Computed values

With r2SCAN ΔSCF on r2SCAN+rVV10 geometries, we obtain for a surface Ni atom (bonded to H and 4 Si, and to Si of the adsorbate; 0.2 Å above the adsorbate-free surface's top heavy atom) beside intact adsorbed SiH3(NMe2) on bare NiSi(010), in the setting Pnma, whose b is the shortest axis (coverage 0.89 per nm²) (remark: its lab check passed, but had no case like this; the thin slab distorts; the surface is metastable, as it has a lower form; its calibration, in a metal, may not carry over) a Ni 2p3/2 core-level binding energy (CLBE, Fermi-level reference, aligned to one measured peak) of 853.76 eV.